Within r2SCAN meta-GGA, the N_O–H_i pair in rutile SnO2 (P4_2/mnm) (charge 0, Cs symmetry, local vibrational mode: the highest of 4, mainly a stretch of N-H) is found to have an anharmonic fundamental wavenumber without mode coupling of 3216 cm^-1, an anharmonic v = 0 → 2 transition wavenumber of 6270 cm^-1, an anharmonic fundamental frequency with H replaced by D of 2377 cm^-1, a hydrogen-to-deuterium ratio of anharmonic vibrational wavenumbers of 1.353 and a relative anharmonic correction to the harmonic frequency of -4.6 %.